Simulation summary

| Crystal | Space group | Case | Method | Remark | Result |
|---|---|---|---|---|---|
| amorphous gallium-zinc oxide (2:1 Ga:Zn) | - | O vacancy holding one H (charge 0; as H on metal; the missing O was bonded to 2 Ga and 1 Zn; nearest metals Ga at 1.6 Å, Zn at 1.8 Å, Ga at 3.0 Å, Zn at 3.3 Å and Ga at 3.4 Å) | r2SCAN | not checked against measurements; a learned potential made the glass; this form is never the stable one in HSE06 | standard deviation σ of the entire In, Ga and H hyperfine pattern in ESR 65.3 mT; overall ESR hyperfine broadening from In, Ga and H nuclei (standard deviation σ, single dominant nucleus excluded) 33.0 mT; participation ratio (PR) of the spin density as a fraction of a roughly 170-atom cell 0.045 |
| ordered Hf0.5Zr0.5O2 | Pc | complex formed by the hydrogen interstitial and tungsten replacing hafnium, net magnetization 2 μB (q = -1), 1 μB (q = -2), metastable geometry for q = -1 | r2SCAN | the host also self-traps holes; such values missed their lab check | 0 K emission peak width (FWHM) for capture of a VBM hole by the -2 charge state 0.46 eV |
| 6-layer stack of BN in Ab Bc Ca Ab Bc Ab stacking | - | stacking sequence read from the bottom up, capital letters denote anions | HSE06 on r2SCAN+rVV10 geometries | not checked against measurements | projected weight of the highest-energy valence band state on layer 6 from the bottom 0.00 %; energy of the conduction band bottom at M with the top-side vacuum level set to zero -1.016 eV; proportion of the conduction-band-edge state localised in layer 1 from the bottom 1 %; proportion of the conduction-band-edge state localised in layer 2 from the bottom 6 %; proportion of the conduction-band-edge state localised in layer 3 from the bottom 18 %; proportion of the conduction-band-edge state localised in layer 4 from the bottom 30 % |
| OH-terminated amorphous SiO2 (4.1 OH nm⁻²) | - | band of the bend of OH bonded to Si (mixed with the Si-O stretch of OH bonded to Si; motion of the slab's own bonds; the highest in wavenumber of 3 such; 2 modes per cell) at the reacting site before the step O-H* + O-Si(nPr)Cl2* → (O)2Si(nPr)Cl* + HCl (earlier: Si(nPr)Cl3 binds at O-H and loses Cl as HCl), 1.5 nm² surface cell | PBEsol | not checked against measurements; one small patch, and a learned potential made the glass | infrared intensity I⊥ (per cell, field perpendicular to the surface plane) 66 km/mol |